| compound | space group | method | result | measured |
|---|---|---|---|---|
| CaRh6Si4 | P-6m2 | r2SCAN | optical absorption per unit volume of a small spherical particle in water between 400 and 700 nm 15 μm²/μm³; optical absorption per unit volume of a small spherical particle in water between 700 and 1350 nm 4.5 μm²/μm³ | - |
| Na2HfGe2O7 | P-1 | r2SCAN | shortest Ge–O distance 1.72 Å; shortest Hf–O distance 2.03 Å; shortest Na–O distance 2.32 Å | - |
| Sc3AsS2 | Immm | r2SCAN | incompressibility 100 GPa | - |
| NaVP2S6 | Fdd2 | r2SCAN | magnitude of the V quadrupole coupling constant 8.03 MHz; highest ν_NQR(V) 1.68 MHz; EFG V_zz (P) 0.67 ×10²¹ V/m²; electric field gradient asymmetry η at the phosphorus nucleus 0.42 | - |
| SrNiPdSn2 | I-4m2 | r2SCAN | resistivity–mean free path product along the worst axis 14.4 ×10⁻¹⁶ Ω m² | - |
| Rh6IrZn | C2/m | r2SCAN | resistivity–mean free path product along the worst axis 11.2 ×10⁻¹⁶ Ω m² | - |
| InPS4 | C222_1 | r2SCAN+rVV10 shifted to the HSE06 gap | refractive index extrapolated to infinite wavelength 2.41; high-frequency dielectric constant 5.82; n(589 nm) 2.56; long-wavelength birefringence 0.089; birefringence at 589 nm 0.090; Abbe coefficient 12 | InPS4 (I-4): refractive index = 2.4253 (at 508.6 nm, in the basal plane) |
| Mg4AgGa | C2/m | r2SCAN | shortest Mg–Ag distance 2.85 Å; shortest Mg–Ga distance 2.86 Å | - |